{"formula": "InGaZnO4 in a low-density amorphous state at 4.75 g/cm³", "case": "Zn atom (bonded to 4 O; 3.08 Å from the defect) at an O vacancy (charge 0; the missing O was bonded to 1 In and 3 Zn; nearest metals Zn at 1.6 Å, In at 1.6 Å, Zn at 2.3 Å, Zn at 3.0 Å and Zn at 3.1 Å)", "xc": "HSE06 on r²SCAN geometries", "remark": "such values missed their lab check; a learned potential made the glass; includes a lasting rearrangement of the glass", "⁶⁷Zn quadrupolar coupling constant C_Q [MHz]": 8.2}